DFT results

When V_Al⁰ (site 1 of 2) in GaAl₂P₃ in P3m1 (24-atom host supercell) is calculated with PBE+D3(BJ), the net spin magnetic moment per cell is 1.094 Bohr magnetons and the largest atomic spin magnetic moment is 0.157 Bohr magnetons.

When Br substituting for Te in MoSeTe in P-3m1 (under +1.2% of biaxial strain in the (0001) plane (on the ordered crystal's own axes), 1 in 8) is calculated with rev-vdW-DF2 (remark: doubtful), the net spin magnetic moment per cell is 0.285 Bohr magnetons and the largest atomic spin magnetic moment is 0.076 Bohr magnetons.

When Fe substituting for Co in Li2CoCl4 in Cmmm (1 in 4) is calculated with GGA-PBEsol (remark: doubtful), the net spin magnetic moment per cell is 13 Bohr magnetons and the largest atomic spin magnetic moment is 3.635 Bohr magnetons.

We ran GGA-PBE on N_O (site 10 of 12) in ordered W₀.₂₅Mo₀.₇₅O₃ in Pm (doped with 4.17% nitrogen) and found that its net spin magnetic moment per cell is 1 Bohr magnetons and its largest atomic spin magnetic moment is 0.849 Bohr magnetons.

We ran SCAN on Se_P in Al₃PSb₂ in I-4m2 (1 out of 5) (remark: doubtful) and found that its net spin magnetic moment per cell is 0.317 Bohr magnetons and its largest atomic spin magnetic moment is 0.011 Bohr magnetons.

We ran PBE+D3 on Hg_Ga (next to 1 Ga and 3 Se) in In₂Ga₂SSe₃ in P3m1 (1 out of 8) (remark: doubtful) and found that its net spin magnetic moment per cell is 0.383 Bohr magnetons and its largest atomic spin magnetic moment is 0.024 Bohr magnetons.

When Cd_Na (site 2 of 2) in Na₂TaNbO₆ in R3 (1 out of 6) is calculated with GGA-PBE (remark: doubtful), the net spin magnetic moment per cell is 0.188 Bohr magnetons and the largest atomic spin magnetic moment is 0.067 Bohr magnetons.

We ran GGA-PBE on Al_Mn in MnSe in R-3m (1 out of 14) and found that its net spin magnetic moment per cell is 4 Bohr magnetons and its largest atomic spin magnetic moment is 4.157 Bohr magnetons.

We ran LDA on Al_P⁰ (site 1 of 3) in ordered AlP₀.₇₅As₀.₂₅ in Pm (32-atom host supercell) (remark: doubtful: the moment doesn't fit the electron count, so bands are partly filled on this k-mesh) and found that its net spin magnetic moment per cell is 1.859 Bohr magnetons and its largest atomic spin magnetic moment is 0.186 Bohr magnetons.

When V_Mg⁰ in MgMn₃Te₄ in P-4m2 (32-atom host supercell) is calculated with GGA-PBEsol (remark: doubtful: the moment doesn't fit the electron count, so bands are partly filled on this k-mesh), the net spin magnetic moment per cell is 1.408 Bohr magnetons and the largest atomic spin magnetic moment is 4.031 Bohr magnetons.

When As_S (next to 1 Cd and 3 Mg) in ordered Mg₀.₅Cd₀.₅S in R3m (1 out of 14) is calculated with SCAN, the net spin magnetic moment per cell is 1 Bohr magnetons and the largest atomic spin magnetic moment is 0.290 Bohr magnetons.

We ran PBE+D3(BJ) on V_Sb⁰ (site 1 of 3) in BiSb₃Te₆ in Cm (30-atom host supercell) (remark: doubtful) and found that its net spin magnetic moment per cell is 0.355 Bohr magnetons and its largest atomic spin magnetic moment is 0.025 Bohr magnetons.

When a neutral W vacancy (site 2 of 2) in W3MoTe8 in P-6m2 (36-atom cell) is calculated with rev-vdW-DF2 (remark: doubtful), the net spin magnetic moment per cell is 0.251 Bohr magnetons and the largest atomic spin magnetic moment is 0.078 Bohr magnetons.

We ran GGA-PBE on a neutral C vacancy in Sn3SiC4 in P-43m (32-atom cell) (remark: doubtful: the moment doesn't fit the electron count, so bands are partly filled on this k-mesh) and found that its net spin magnetic moment per cell is 0.666 Bohr magnetons and its largest atomic spin magnetic moment is 0.061 Bohr magnetons.

When V_Mo⁰ (site 2 of 4) in Mo₄S₃Se₄Te in P3m1 (48-atom host supercell) is calculated with LDA (remark: doubtful: the moment doesn't fit the electron count, so bands are partly filled on this k-mesh), the net spin magnetic moment per cell is 0.560 Bohr magnetons and the largest atomic spin magnetic moment is 0.061 Bohr magnetons.

We ran GGA-PBEsol on Mo_S⁰ in a sheet of MoS₂ (36-atom host supercell) and found that its net spin magnetic moment per cell is 2 Bohr magnetons and its largest atomic spin magnetic moment is 1.723 Bohr magnetons.